Simulation summary

Formula & Symmetry & System & Method & Remark & Result & measured \\
\hline
Cr2P & Fm-3m & - & OFR2 & - & DOS near E$_F$ (about ±0.4 eV) 1.093 states/eV per atom; spin polarisation in the vicinity of the Fermi level 59.31 %; largest on-site spin moment 1.856 Bohr magnetons & - \\
Zn$_2$Cd$_2$SeTe$_3$ & Amm2 & - & MACE-MPA-0 (machine-learned potential) & - & arithmetic mean of the Voigt and Reuss shear moduli 16.23 GPa; Hill Young's modulus E$_H$ 43.09 GPa; ν$_{VRH}$ 0.327; polycrystalline longitudinal sound velocity 3.424 km/s; S-wave velocity of the polycrystalline material 1.735 km/s; Debye temperature derived from elastic moduli 183.4 K & - \\
Ga$_2$Al$_2$BAs$_5$ & R3m & -3.6% strain applied along the [0001] axis & DFT-PBEsol & - & mean atomic volume 20.6 Å^3/atom & - \\
InZrCu$_4$ & F-43m & - & mBEEF & - & formation energy per atom -0.19 eV/atom & - \\
KHBr$_2$ & R-3m & - & DFT-r2SCAN & - & formation energy per atom -1.20 eV/atom & - \\
LiNbO3-type ZnSnO$_3$ & R3c & - & PBE0 & - & theoretical bandgap 3.85 eV & band gap = 3.4 eV \\
MgSiO$_3$ post-perovskite & - & - & r²SCAN+D3(BJ) & doubtful: it includes the strain energy of another functional's geometry & formation energy per atom -2.84 eV/atom & MgSiO3 (enstatite, Pbca): formation enthalpy = -1549 kJ/mol (298 K) \\
TiMoN$_2$ & R-3m & - & SCAN & - & DOS near E$_F$ (about ±0.2 eV) 0.517 states/eV per atom; mean magnitude of the group velocity on the Fermi surface 5.352 10⁵ m/s & - \\